Computed values

At the r²SCAN+rVV10 level, Ba4SnS5 (I4) shows an average Ba Bader charge of 1.46 e, an average Sn Bader charge of 0.97 e and an average S Bader charge of -1.37 e. At the DFT (r2SCAN) level, BaNi4As2 (R-3m) shows an average Ba Bader charge of 1.19 e, an average Ni Bader charge of 0.01 e and an average As Bader charge of -0.62 e. At the DFT (r2SCAN) level, CaRh4Sn6 (I-42m) shows an average Ca Bader charge of 1.42 e, an average Rh Bader charge of -0.91 e and an average Sn Bader charge of 0.37 e. At the r²SCAN+rVV10 level, NdTeCl (P4/nmm) shows an average Nd Bader charge of 1.90 e, an average Te Bader charge of -1.12 e and an average Cl Bader charge of -0.78 e. At the r²SCAN+rVV10 level, C14H18O8 (P21) shows an average C Bader charge of 0.58 e, an average H Bader charge of 0.08 e and an average O Bader charge of -1.19 e. At the DFT (r2SCAN) level, Rb4YAc3O8 (R-3m) shows an average Rb Bader charge of 0.80 e, an average Y Bader charge of 2.19 e, an average Ac Bader charge of 2.16 e and an average O Bader charge of -1.49 e. According to DFT (r2SCAN), VRh4Zn2In (P4/mmm) has an average V Bader charge of 1.29 e, an average Rh Bader charge of -0.69 e, an average Zn Bader charge of 0.40 e and an average In Bader charge of 0.69 e. At the DFT (r2SCAN) level, Sc3Cu2Ag (P4/mmm) shows an average Sc Bader charge of 1.50 e, an average Cu Bader charge of -1.54 e and an average Ag Bader charge of -1.43 e. At the DFT (r2SCAN) level, YSc4S5 (Immm) shows an average Y Bader charge of 1.73 e, an average Sc Bader charge of 1.62 e and an average S Bader charge of -1.64 e. According to r²SCAN+U, AlCrW2O8 (P2/c) has an average Al Bader charge of 2.60 e, an average Cr Bader charge of 1.92 e, an average W Bader charge of 2.90 e and an average O Bader charge of -1.29 e. According to DFT (r2SCAN), Cs2CdF4 (I4/mmm) has an average Cs Bader charge of 0.91 e, an average Cd Bader charge of 1.47 e and an average F Bader charge of -0.82 e. At the DFT (r2SCAN) level, Y2Ga2Al (C2/m) shows an average Y Bader charge of 1.50 e, an average Ga Bader charge of -1.76 e and an average Al Bader charge of 0.52 e. At the DFT (r2SCAN) level, EuPdIn4 (Cmcm) shows an average Eu Bader charge of 1.27 e, an average Pd Bader charge of -1.01 e and an average In Bader charge of -0.06 e. According to DFT (r2SCAN), ZnCrN2 (Pna21) has an average Zn Bader charge of 1.14 e, an average Cr Bader charge of 1.70 e and an average N Bader charge of -1.42 e. According to DFT (r2SCAN), La3Ag4Au4 (Immm) has an average La Bader charge of 1.63 e, an average Ag Bader charge of -0.27 e and an average Au Bader charge of -0.95 e. According to DFT (r2SCAN), NbV5Ru6 (Cmmm) has an average Nb Bader charge of 1.18 e, an average V Bader charge of 1.11 e and an average Ru Bader charge of -1.12 e.